Compound	Space group	System	Method	Remark	Result
LuYRh2	Fm-3m	wavelength: 633, thickness: 10	DFT-r2SCAN	-	yellowness b* 24; chroma C* 24; share of sunlight that a flat surface absorbs 39 %; transmittance of daylight through a film 10 nm thick 46 %; width of the hyperbolic range of photon energy 0.00 eV; contrast of the reflectance between polarisations at 633 nm 0 points
Rh5Sn7	I4mm, #107	-	r2SCAN, from the Fermi surface	-	mean plasma frequency 2.93 eV
NaLiZnO2	P3m1, #156	-	DFT-r2SCAN	-	formation energy -1.72 eV/atom
HfNi4Sn	F-43m, #216	-	DFT-r2SCAN	-	formation energy -0.36 eV/atom
KTaB2O6	Pmn21	-	r2SCAN+rVV10	-	magnetic moment 0.00 μB/atom
NaLiZnBr4	Pna2_1, #33	-	r2SCAN+rVV10	without LO-TO splitting	highest zone-center phonon 348 cm-1
thallium monofluoride (TlF)	Cmcm, #63	-	r2SCAN+rVV10	-	calculated band gap 2.66 eV
Mg2InGa	P4/mmm	-	r2SCAN, from the optical spectrum	-	plasma energy of the free electrons 9.52 eV